HSE06 run on Re4InC14O14I3 (C2/c, No. 15) finished: calculated minimum direct energy gap = 2.60 eV, calculated electronic band gap E_g with SOC included = 2.48 eV